First-principles data

β-Si$_3$N$_4$, C-H pair (C$_{N}$–H$_{i}$), on the N site with 3 Si neighbours at a mean 1.74 Å, net spin 1 μB at charge -1 and 0 μB at charge -2, in a metastable form at charge -2 by HISS (remark: one charge is never the lowest (negative U); the pair isn't bound at some charges; such values missed their lab check) → emission FWHM at 0 K for hole capture in charge state -2 0.83 eV